Compound	Space group	Case	Method	Remark	Result
AlCTa2	P63/mmc, hexagonal	bound B–vacancy pair, with the vacancy on the C site,, B next to 6 Ta	r2SCAN+rVV10 on rescaled r2SCAN geometries	not checked against measurements; the lowest interstitial has a host atom off its site, which may take a high barrier to reach; in the undisturbed crystal it would dissolve less, bind to vacancies more strongly and perhaps move faster	interstitial B–vacancy binding energy without zero-point correction (positive = attractive) 3.05 eV; B–vacancy binding energy (relative to interstitial B, positive for attraction, with r2SCAN ZPE correction) 3.04 eV
ruthenium oxide	P42/mnm, tetragonal	bound B–vacancy pair, with the vacancy on the O site,, B next to 4 O	DFT-r2SCAN	not checked against measurements; run without spin, though r2SCAN would give the crystal moments	interstitial B–vacancy binding energy without zero-point correction (positive = attractive) 0.12 eV; vacancy trapping energy of interstitial boron with zero-point correction (positive when trapping is favorable) 0.12 eV